Ru(C$_{2}$H$_{4}$)F$_{4}$ adsorbed on RuAl(110) exposing both Al and Ru atoms
functional: rev-vdW-DF2
remark: some starts fell apart, so it may be short-lived
shortest bond from adsorbate Ru to surface Ru: 2.46 Å
shortest bond from adsorbate F to surface Al: 1.82 Å
Ru-C bond length within the adsorbate: 2.27 Å
C-C bond length within the adsorbate: 1.38 Å
longest Ru-F bond length within the adsorbate: 2.14 Å

Ru(Me-amd)2(CO)2 adsorbed on Ru(10-15) precovered with 5.9 Si per nm², 1.69 nm² cell, Me-amd: N,N'-dimethylacetamidinate
functional: rev-vdW-DF2
remark: an adsorbed state may be short-lived
shortest bond from adsorbate Ru to surface Ru: 2.82 Å
shortest bond from adsorbate Ru to surface Si: 3.02 Å
shortest bond from adsorbate N to surface Ru: 2.23 Å
shortest bond from adsorbate N to surface Si: 1.82 Å
shortest bond from adsorbate C to surface Ru: 1.99 Å
shortest bond from adsorbate O to surface Ru: 2.26 Å